DFT results

At the DD-r²SCAN level, the Si–N complex (Si_Hf–N_i) in monoclinic HfO2 (global-minimum configuration found for each charge state) (remark: not checked against measurements) shows a relaxation volume (charge +2, Fermi level at the valence band top) of 4.5 Å³ and a relaxation volume (charge +2, Fermi level at the conduction band bottom) of 7.0 Å³.
According to DD-r²SCAN, Ni replacing Al in wurtzite AlN (P6_3mc) (global-minimum configuration found for each charge state) (remark: not checked against measurements) has a relaxation volume (charge -1, Fermi level at the valence band top) of 4.0 Å³, a relaxation volume (charge -1, Fermi level at the conduction band bottom) of -3.0 Å³, a slope of the formation energy with tensile biaxial strain in the (001) plane (charge -1, Fermi level at the valence band top) of -205 meV/%, a slope of the formation energy with tensile strain under uniaxial stress along [100] (charge -1, Fermi level at the valence band top, minimum over orientations) of -79 meV/% and a slope of the formation energy with tensile strain under uniaxial stress along [100] (charge -1, Fermi level at the valence band top, maximum over orientations) of -61 meV/%.
At the HSEsol level, Li on Al's site in alpha-Al2O3 (R-3c) (in its lowest form at each charge) (remark: not checked against measurements) shows a relaxation volume (charge -2, Fermi level at the valence band top) of 4.0 Å³, a relaxation volume (charge -2, Fermi level at the conduction band bottom) of -11.9 Å³, a slope of the formation energy with tensile biaxial strain in the (001) plane (charge -2, Fermi level at the valence band top) of -272 meV/% and a slope of the formation energy with tensile strain under uniaxial stress along [100] (charge -2, Fermi level at the valence band top) of -96 meV/%.
At the HSEsol level, a substitutional Co dopant in diamond-cubic Ge (global-minimum configuration found for each charge state) shows a relaxation volume (charge -1, Fermi level at the valence band top) of -3.0 Å³, a relaxation volume (charge -1, Fermi level at the conduction band bottom) of -10.8 Å³, a slope of the formation energy with tensile biaxial strain in the (001) plane (charge -1, Fermi level at the valence band top) of 18 meV/%, a slope of the formation energy with tensile strain under uniaxial stress along [110] (charge -1, Fermi level at the valence band top, minimum over orientations) of 9 meV/% and a slope of the formation energy with tensile strain under uniaxial stress along [110] (charge -1, Fermi level at the valence band top, maximum over orientations) of 9 meV/%.
According to r2SCAN, a vacancy of Rh in Rh (Fm-3m) (remark: the same calculation in PBEsol missed its lab check) has a relaxation volume of -4.9 Å³, a slope of the formation energy with tensile biaxial strain in the (111) plane of 126 meV/% and a slope of the formation energy with tensile strain under uniaxial stress along [100] of 33 meV/%.
At the r2SCAN level, an oxygen divacancy (V_O–V_O) in ZnGaInO4 (P2/m) (ordered cations, ground-state configuration in each charge state) (remark: not checked against measurements) shows a relaxation volume (charge +2, Fermi level at the valence band top) of 6.1 Å³, a relaxation volume (charge +2, Fermi level at the conduction band bottom) of 12.4 Å³, a slope of the formation energy with tensile biaxial strain in the (001) plane (charge +2, Fermi level at the valence band top) of 171 meV/% and a slope of the formation energy with tensile strain under uniaxial stress along [100] (charge +2, Fermi level at the valence band top) of -43 meV/%.
According to r2SCAN, Zn replacing Mg in rocksalt MgO (global-minimum configuration found for each charge state) (remark: not checked against measurements) has a relaxation volume (charge +1, Fermi level at the valence band top) of 1.0 Å³ and a relaxation volume (charge +1, Fermi level at the conduction band bottom) of 10.8 Å³.
At the r2SCAN level, interstitial Rh in AlRh (Pm-3m) (remark: a host atom left its site as it relaxed) shows a relaxation volume (216-site supercell) of 29.3 Å³, a distance from the defect atom to the nearest Al atom of 2.21 Å and a Bader charge of the Rh defect atom of -1.71 e.